First-principles data

compound & symmetry & case & theory & remark & E$_f$,eff (low T, stoichiometric composition) [eV] \\
\hline
Mo$_3$Si & Pm$\bar{3}$n & one added atom of molybdenum, having replaced one Si by kick-out, that Si pushed off its site & r²SCAN + dilute-defect thermodynamics & not checked against measurements & 8.02 \\